First-principles data

At the DFT (r2SCAN) level, an O atom (bonded to 1 Ga and 2 Zn; 2.83 Å from the defect) at an O vacancy holding one H (charge +1; as H on metal; the missing O was bonded to 1 Ga and 2 Zn; nearest metals Zn at 2.1 Å, Ga at 2.2 Å, Zn at 2.5 Å, Zn at 3.3 Å and Ga at 3.8 Å) in low-density amorphous structure of InGaZnO4 at 5.53 grams per cubic centimetre (remark: not checked against measurements; a learned potential made the glass; includes a lasting rearrangement of the glass; without the cell's charged background, about 0.2 eV higher per unit of positive charge; with the core hole its sign may differ) shows an O 1s binding energy shift without final-state effects, relative to the O average in the defect-free film of -0.45 eV and a defect-induced initial-state shift in the O 1s binding energy of the same atom of 0.15 eV.